the transition state of the gas-phase ligand exchange MoCl4 + Al(C2H5)3 → Mo(C2H5)Cl3 + Al(C2H5)2Cl, triplet path, step 2 of 2 | ωB97X-V | Al-Cl internuclear distance for the bond formed in going from reactants to products: 2.23 Å | Mayer bond order of the Al–Cl bond formed in the reaction: 0.73